HSE06 predicts that Pb substituting for In (site 1 of 2) in Y3Sc3In2N8 in Pm (1 in 4) (remark: doubtful: it includes the strain energy of another functional's geometry) has a substitution energy of 2.6 eV. N12 gives Ca substituting for Mg in MgCN2 in R-3m (1 in 16) a substitution energy of -0.7 eV. r2SCAN gives N substituting for S (next to 2 Hg and 4 Mg) in Mg3HgS4 in Cmmm (1 in 16) a lattice constant a of 7.321 Å, a lattice constant b of 10.86 Å, a lattice constant c of 3.732 Å, a mean distance from the doped site to its 6 nearest neighbours of 2.323 Å and a change in volume per atom of -0.781 %. vdW-DF-C09 gives a neutral Se vacancy (site 2 of 2) in TiPt2S2Se4 in P-3m1 (36-atom cell, from the pure elements) (remark: doubtful: it includes the strain energy of another functional's geometry) a defect formation energy of 2.2 eV. r2SCAN gives monoclinic SnBiSe3 in P21/m, #11 a density of states within about 0.2 eV of the Fermi level of 0.372 states/eV per atom. PBEsol gives a neutral V_Co center (16-fold site) in cubic NbCo5 in F-43m, #216 (24-atom simulation cell) a mean outward shift of the defect site's first shell of neighbours of 0.016 Å and a largest shift of a host atom of 0.029 Å. HSE06 predicts that a tetragonal MgNi2Al(110) slab in P4/mmm, #123 (4.1 Å thin film) (remark: doubtful: it includes the strain energy of another functional's geometry) has a surface energy of 1.5 J/m². PBEsol predicts that TaNbRu4Co2 in P4/mmm has a density of states within about 0.4 eV of the Fermi level of 1.059 states/eV per atom.